Computed values

r2SCAN+SOC predicts that a Ti atom occupying a Sn lattice site (Ti(Sn)) in tetragonal RuSn2 (I4/mcm, No. 140) (1-in-16 replacement) has a density of states within about 0.4 eV of the Fermi energy of 0.596 states/eV per atom.

PBEsol gives the (100) surface of Au4ZnGe (Fddd) (9.4 Å film) (remark: doubtful) a density of states within about 0.2 eV of the Fermi energy of 0.287 states/eV per atom.

optPBE-vdW predicts that the (100) face of monoclinic Hf2Ni2Zn3 (C2/m, No. 12) (thickness t = 8.2 Å) has a work function of 3.99 eV.

HSE06 gives a slab cut parallel to the (10-10) plane of Sr6RhSb2 (slab thickness of about 8 Å, surface indexed in the ordered cell) a density of states within about 0.2 eV of the Fermi energy of 0.452 states/eV per atom.

PBEsol predicts that tetragonal ScGeO (P4/nmm, No. 129) has an enthalpy of formation of -2.17 eV atom⁻¹.

HSE06 gives trigonal Ga2AlAs3 (P31m, No. 157) a calculated minimum vertical band gap of 1.473 eV.

PET-OMat-S+D3(BJ) (machine-learned potential) predicts that a freestanding sheet of monoclinic Zr2TiS3Se3 (Cm, No. 8) (1-layer-thick film) has an energy of cleavage of 0.43 J/m².

r2SCAN+D3(BJ) gives a freestanding sheet of trigonal HfSeTe (P-3m1, No. 164) (2-layer stack) an energy of cleavage of 0.34 J/m².

PBEsol gives NiBi4 (P4/nbm) (remark: without LO-TO splitting) a highest Γ-point phonon frequency of 129 cm^-1.

HSE06 predicts that a neutral Ga-on-Ti antisite in TiMo2GaC2 (P63/mmc) (48-atom cell, from the pure elements) (remark: doubtful: it includes the strain energy of another functional's geometry) has an E_f of 5.68 eV.

r2SCAN predicts that the (110) face of monoclinic PtPdTe4 (C2/m, No. 12) (thickness t = 11.9 Å) has a mean nearest-neighbour distance of 2.624 Å, a film thickness (nucleus to nucleus) of 11.50 Å and a minimum distance between any two atoms of 2.562 Å.

r2SCAN gives the (010) face of orthorhombic ScNiGa2 (Cmcm, No. 63) (thickness t = 14.2 Å) a work function of 3.44 eV.

vdW-DF3-opt1 predicts that a Sb atom occupying a Zr lattice site (Sb(Zr)) in AlB2-type ZrB2 (12.5% Sb-doped) has a density of states within about 0.4 eV of the Fermi energy of 0.161 states/eV per atom.

SevenNet-l3i5 (machine-learned potential) predicts that a neutral O monovacancy (V(O)) (site 1 of 4) in monazite-type CaSO4 (24-atom simulation cell, with respect to the elemental phases) has an E_f of 2.91 eV.

PBEsol gives neutral B at an interstitial site (B(i)) in cubic Ca3Ir4Ge4 (I-43m, No. 217) (33-atom simulation cell, with respect to the elemental phases) an E_f of 0.79 eV.

PBEsol gives the (100) face of tetragonal ScCoBN (P4/nmm, No. 129) (thickness t = 4.9 Å) a density of states within about 0.2 eV of the Fermi energy of 0.727 states/eV per atom.